Computed values

* AlB2Sb3 (space group P63mc): GGA-PBEsol near-Fermi-level density of states (DOS, window half-width ≈ 0.4 eV) 0.189 states/eV per atom